Computed values

formula  space group  system  theory  remark  result
wurtzite gallium nitride  -  substitutional Si on the Ga site (SiGa)  DD-RSH-CAM  a further charge may be stable; this method missed its lab check  most positive thermodynamically stable charge state 1 e; minimum stable charge q_min 0.00 e
GaAl7N8  Cm  Cl on N's site, an ordered alloy, on the 4b site with 3 Al + 1 Ga neighbours at a mean 1.90 Å  DD-RSH-CAM  a lower state may be missing  most positive thermodynamically stable charge state 2 e; minimum stable charge q_min 0.00 e
cubic gallium antimonide  -  substitutional Ge on the Sb site (GeSb)  HSE06  not checked against measurements  most positive thermodynamically stable charge state 0.00 e; minimum stable charge q_min -1 e
triclinic ordered Hf0.5Zr0.5O2  P-1, no. 2  substitutional Na on the Zr site (NaZr), atomically ordered alloy  DD-RSH-CAM  a further charge may be stable  most positive thermodynamically stable charge state 1 e; minimum stable charge q_min -3 e
2H-WSe2  P63/mmc  Zr on W's site  HSE06  a lower state may be missing  most positive thermodynamically stable charge state 0.00 e
cubic indium oxide  -  Ag in an interstitial position (Ag_i)  DD-RSH-CAM  a lower state may be missing; the carriers may be the host's own; a charge may not be stable; a further charge may be stable; this method missed its lab check  most positive thermodynamically stable charge state 3 e
tetragonal ordered Ge0.25Si0.75  P-4m2, no. 115  Mo in an interstitial position (Mo_i), atomically ordered alloy  HSE06  a lower state may be missing; this method missed its lab check  most positive thermodynamically stable charge state 1 e; minimum stable charge q_min 0.00 e
wurtzite beryllium oxide  -  substitutional Ti on the Be site (TiBe)  HSE06  a further charge may be stable; this method missed its lab check  most positive thermodynamically stable charge state 2 e; minimum stable charge q_min -4 e